* amorphous HfO2 with 6.7 OH/nm², reaction C8H11O2Si* + H* → C6H6 + C2H6O2Si* at a full inhibitor layer of trimethoxy(phenyl)silane (bound by SiPh(OMe)3 + H* → SiC8H11O2* + CH4O; 2.5 per nm²), 1.19 nm² surface unit cell: transition-state theory on optB88-vdW//r2SCAN+rVV10 (remark: r2SCAN+rVV10 missed its lab check on layers' densities and losses; one patch of a glass that a learned potential made; other bonds change too; the loss may only thin the layer; with estimated vibrations) log₁₀ of the net reaction rate per surface site (s⁻¹) at 150 °C, side reactions ignored -8.0, log₁₀ of the net reaction rate per surface site (s⁻¹) at 250 °C, side reactions ignored -4.0, log₁₀ of the net reaction rate per surface site (s⁻¹) at 350 °C, side reactions ignored -1.3, log₁₀ of the net reaction rate per surface site (s⁻¹) at 450 °C, side reactions ignored 0.7
* amorphous SiO2 with a methylated surface, used as a model of SiOCH, having 2.8 Si-CH3 and 1.4 OH per square nanometer, reaction O-H* + Mn(iPr-amd)2 → O-Mn(iPr-amd)* + HiPr-amd (Mn(iPr-amd)2 = bis(N,N'-diisopropylacetamidinato)manganese) at a full inhibitor layer of (dimethylamino)trimethylsilane (bound by SiMe3(NMe2) + H* → SiC3H9* + C2H7N; 0.7 per nm²), 1.45 nm² slab cell, gas phase at 10 Pa: transition-state theory on r2SCAN+rVV10 (remark: not checked against measurements; from a constrained structure, not a true saddle; one patch of a glass that a learned potential made; the product can fall back, so it assumes a further step that takes 1 s; the slab may have a lower form; with estimated vibrations) log₁₀ of the net reaction rate per surface site (s⁻¹) at 150 °C, side reactions ignored -0.5, log₁₀ of the net reaction rate per surface site (s⁻¹) at 250 °C, side reactions ignored -1.0, log₁₀ of the net reaction rate per surface site (s⁻¹) at 350 °C, side reactions ignored -1.8
* bare TiN(100) surface, reaction Mo(CO)6 → Mo(CO)5* + CO* at a full inhibitor layer of ethanethiol (bound by EtSH → C2H5S* + ½ H2; 5.0 per nm²), 1.78 nm² slab cell, gas phase at 10 Pa: transition-state theory on optB88-vdW//r2SCAN+rVV10 (remark: not checked against measurements; its electronic state is in doubt; the product can fall back, so it assumes a further step that takes 1 s; with estimated vibrations) log₁₀ of the net reaction rate per surface site (s⁻¹) at 150 °C, side reactions ignored -22.1, log₁₀ of the net reaction rate per surface site (s⁻¹) at 250 °C, side reactions ignored -20.1, log₁₀ of the net reaction rate per surface site (s⁻¹) at 350 °C, side reactions ignored -19.3
* clean (110) surface of tungsten, reaction [C4H9S]* + HfCp2Me2 → Me* + [C4H9S]Hf(C5H5)2Me (HfCp2Me2 = bis(cyclopentadienyl)dimethylhafnium) at a full inhibitor layer of butanethiol (bound by BuSH → C4H9S* + ½ H2; 6.1 per nm²), 1.48 nm² slab cell, gas phase at 10 Pa: transition-state theory on rev-vdW-DF2//r2SCAN+rVV10 (remark: not checked against measurements; from a constrained structure, not a true saddle; the final products' energy is unknown; with estimated vibrations) log₁₀ of the net reaction rate per surface site (s⁻¹) at 150 °C, side reactions ignored -102.1, log₁₀ of the net reaction rate per surface site (s⁻¹) at 250 °C, side reactions ignored -83.4, log₁₀ of the net reaction rate per surface site (s⁻¹) at 350 °C, side reactions ignored -70.6